Calculated properties

| Compound | Space group | Case | Theory | Result | observed |
|---|---|---|---|---|---|
| orthorhombic Rb$_2$LiPO$_4$ | Cmc2$_1$ | - | r²SCAN | magnetic moment 0.00 Bohr magnetons per atom | - |
| WCoSi | Pnma | no spin | r²SCAN | average volume per atom 12.3 Å³ per atom | - |
| monoclinic In$_2$Te$_3$ | Cc | - | r²SCAN+rVV10 | mass per unit volume 5.66 g/cc; energy relative to competing phases -7 meV atom⁻¹; crystal binding energy relative to isolated atoms 2.98 eV/atom | In2Te3 (F-43m): cohesive energy 2.72 eV per atom (heats of formation); In2Te3 (α, sphalerite, F-43m): density 5.79 g/cm³ |
| Cs2CuHgCl6 | P42/mnm | - | r²SCAN+rVV10 | mass per unit volume 4.42 g/cc; energy relative to competing phases -14 meV atom⁻¹; crystal binding energy relative to isolated atoms 2.93 eV/atom | - |
| tetragonal CaAl$_2$ThO$_6$ | I-42m | - | r²SCAN | mass per unit volume 6.73 g/cc; crystal binding energy relative to isolated atoms 6.78 eV/atom | - |
| Cs2SiF6 | Fm-3m | - | r²SCAN | B$_0$ 20 GPa | - |
| triclinic HgHf(BO$_3$)$_2$ | P1 | - | r²SCANh | calculated direct gap E$_g$^dir 3.59 eV; mass per unit volume 7.46 g/cc; energy relative to competing phases 125 meV atom⁻¹ | - |
| cubic Cs$_2$CdI$_4$ | Fd-3m | - | HSE | calculated energy band gap 3.62 eV | - |
| Cs3Au3P2 | Cmce | - | r²SCAN+rVV10 | ΔE$_f$ -0.58 eV/atom | - |
| orthorhombic Be$_2$Al$_2$O$_5$ | Cmc2$_1$ | - | HSE | calculated energy band gap 6.62 eV | - |
| hexagonal YHBr$_2$ | P6$_3$/mmc | - | G0W0 with the Bethe-Salpeter equation (from r²SCAN) | calculated optical energy gap from BSE on top of G0W0 5.03 eV; lowest direct exciton energy (G0W0+BSE) 5.10 eV; calculated exciton binding energy included in the optical gap 0.55 eV | - |
| HgPtO2 | I41/a | no spin | r²SCAN+D4 | ΔE$_f$ -0.41 eV/atom | - |
| hexagonal RbVI$_3$ | P6$_3$/mmc | - | r²SCAN+rVV10 | mass per unit volume 4.65 g/cc; energy relative to competing phases 1 meV atom⁻¹; crystal binding energy relative to isolated atoms 3.22 eV/atom | - |
| paraelectric KH$_2$PO$_4$ | - | - | r²SCAN | mass per unit volume 2.38 g/cc; energy relative to competing phases 10 meV atom⁻¹; crystal binding energy relative to isolated atoms 4.49 eV/atom | density 2.338 g/cm³ (tetragonal, single crystal) |
| MnIrPtZn | P4mm | - | r²SCAN | ΔE$_f$ -0.49 eV/atom | - |
| tetragonal SmSF | P4/nmm | - | GGA-PBE | B$_0$ 102 GPa | - |
| orthorhombic Cs$_2$NbVBr$_6$ | Pmma | - | r²SCAN+U+rVV10 | highest magnetic moment on any atom 2.53 Bohr magnetons; J$_s$ 0.00 T; energy of the lowest non-ferromagnetic order relative to the ferromagnetic state -144 meV per magnetic atom | - |
| Na2FeO3 | C2/c | - | r²SCAN+U | ΔE$_f$ -1.57 eV/atom | - |
| monoclinic SrMnGeO$_5$ | C2/c | - | r²SCAN+U | ΔE$_f$ -2.31 eV/atom | - |
| triclinic RbKPb$_2$S$_3$ | P-1 | - | r²SCAN+rVV10 | mass per unit volume 4.88 g/cc; energy relative to competing phases -3 meV atom⁻¹; crystal binding energy relative to isolated atoms 3.41 eV/atom | - |
| NiO | R3m | - | r²SCAN+U | calculated energy band gap 3.37 eV | NiO (Fm-3m): band gap 3.6 eV |
| hexagonal TiTaNi$_6$ | P-6m2 | - | r²SCAN | mass per unit volume 10.30 g/cc; energy relative to competing phases 11 meV atom⁻¹; crystal binding energy relative to isolated atoms 5.46 eV/atom; electronic density of states at the Fermi level N(E$_F$) 0.43 per eV per atom | - |
| cubic CuVO$_3$ | Im-3 | - | GGA-PBE | ΔE$_f$ -1.60 eV/atom | - |
| triclinic Ba$_2$YInSe$_5$ | P-1 | - | r²SCAN+rVV10 | magnetic moment 0.00 Bohr magnetons per atom | - |